DFT results

[r2SCAN+rVV10] Cu3Sn(001) on top of AlGa3N4(010) [wurtzite (11-20)]: closest atomic contact across the interface = 2.06 Å, interfacial dipole = 0.18 eV
[r2SCAN+rVV10] WSi2(001) on top of Y2Si2O7(110): closest atomic contact across the interface = 1.75 Å, interfacial dipole = 1.82 eV
[r2SCAN+rVV10] Nb(100) on top of Si2CN4(100): closest atomic contact across the interface = 2.22 Å, interfacial dipole = -1.19 eV
[r2SCAN+rVV10] CoPt(001) on top of TiO2(112) (I41/amd): closest atomic contact across the interface = 1.91 Å, interfacial dipole = -1.12 eV
[r2SCAN+rVV10] TiAlN2(001) [rock salt (100)] on top of Pb2ZrTiO6(110) [perovskite (100)]: closest atomic contact across the interface = 2.00 Å, interfacial dipole = -1.40 eV
[r2SCAN+rVV10] Cr2AlC(0001) on top of SrV2O6(100): closest atomic contact across the interface = 1.89 Å, interfacial dipole = -1.87 eV
[r2SCAN+rVV10] Cmcm ZrSi2(010) on P-31m PbSb2O6(10-12): closest atomic contact across the interface = 2.04 Å, interfacial dipole = -0.22 eV
[r2SCAN+rVV10] YPt2(111) on top of KNdTe2(0001): closest atomic contact across the interface = 3.00 Å, interfacial dipole = 1.88 eV